First-principles data

When P1 Pd2 (Pnma) is calculated with r2SCAN, the volume-normalised absorption cross-section of a small spherical particle in water over 400–700 nm is 19 μm²/μm³ and the volume-normalised absorption cross-section of a small spherical particle in water over 700–1350 nm is 5.5 μm²/μm³. When Cu4 La1 Zn2 (I4/mmm) is calculated with r2SCAN, the volume-normalised absorption cross-section of a small spherical particle in water over 400–700 nm is 17 μm²/μm³ and the volume-normalised absorption cross-section of a small spherical particle in water over 700–1350 nm is 4.9 μm²/μm³.